- Sr₂PdCoSi₂ (P4̄m2): PBEsol (remark: without LO-TO splitting) highest phonon wavenumber at q = 0 (without LO–TO splitting) 373 1/cm
- Fe₃RhSi₄ (R3): HSE12s (remark: doubtful; without LO-TO splitting) highest phonon wavenumber at q = 0 (without LO–TO splitting) 406 1/cm
- C₆H₁₂N₂Te₄ (P1̄): rVV10 (remark: without LO-TO splitting) highest phonon wavenumber at q = 0 (without LO–TO splitting) 3121 1/cm
- Mg₃GeO (Pm3̄m): PBEsol (remark: without LO-TO splitting) highest phonon wavenumber at q = 0 (without LO–TO splitting) 419 1/cm